Compound  Space group  Theory  Result
C12H8N2O4Se  C2/c  r2SCAN+rVV10  n-type DOS effective mass 7.4 m_0; effective density of states for electrons at room temperature 5e+20 cm⁻³; E_CB2 − E_CB1 0.00 eV; hole mass 2.4 m_0; effective hole mass for density of states calculations 2.5 m_0; effective density of states at the valence band edge at room temperature 9.7e+19 cm⁻³
C20H12N2O8  P-1  r2SCAN+rVV10  n-type DOS effective mass 5.4 m_0; effective density of states for electrons at room temperature 3.2e+20 cm⁻³; E_CB2 − E_CB1 1.45 eV; hole mass 16 m_0; effective hole mass for density of states calculations 15 m_0; effective density of states at the valence band edge at room temperature 1.4e+21 cm⁻³
Ba4B11O20F  Cmc21  DFT (r2SCAN)  n-type DOS effective mass 0.69 m_0; effective density of states for electrons at room temperature 1.4e+19 cm⁻³; E_CB2 − E_CB1 0.48 eV; hole mass 31 m_0; effective hole mass for density of states calculations 20 m_0; effective density of states at the valence band edge at room temperature 2.2e+21 cm⁻³
Al2RaAs2O7  R32  DFT (r2SCAN)  n-type DOS effective mass 5.7 m_0; effective density of states for electrons at room temperature 3.4e+20 cm⁻³; E_CB2 − E_CB1 0.47 eV; hole mass 5.7 m_0; effective hole mass for density of states calculations 17 m_0; effective density of states at the valence band edge at room temperature 1.8e+21 cm⁻³
C8H12CaN2O8  P21/c  r2SCAN+rVV10  n-type DOS effective mass 6.2 m_0; effective density of states for electrons at room temperature 3.9e+20 cm⁻³; E_CB2 − E_CB1 0.00 eV; hole mass 3.4 m_0; effective hole mass for density of states calculations 4.7 m_0; effective density of states at the valence band edge at room temperature 2.5e+20 cm⁻³
Cs2Pu3RuO12  C2/m  DFT (r2SCAN)  n-type DOS effective mass 1.4 m_0; effective density of states for electrons at room temperature 4e+19 cm⁻³; energy separation to the next conduction band of the same spin 0.12 eV; ΔE from CBM to opposite-spin CBM 0.16 eV; hole mass 4.1 m_0; effective hole mass for density of states calculations 3.6 m_0
C16H9MnO6  P-1  r2SCAN+rVV10  n-type DOS effective mass 6.3 m_0; effective density of states for electrons at room temperature 4e+20 cm⁻³; E_CB2 − E_CB1 0.00 eV; effective hole mass for density of states calculations 19 m_0; effective density of states at the valence band edge at room temperature 2e+21 cm⁻³; splitting of the top two valence bands 0.00 eV
YSc(AsO4)2  I-4m2  DFT (r2SCAN)  n-type DOS effective mass 0.59 m_0; effective density of states for electrons at room temperature 1.1e+19 cm⁻³; E_CB2 − E_CB1 0.58 eV; hole mass 3.1 m_0; effective hole mass for density of states calculations 4.9 m_0; effective density of states at the valence band edge at room temperature 2.7e+20 cm⁻³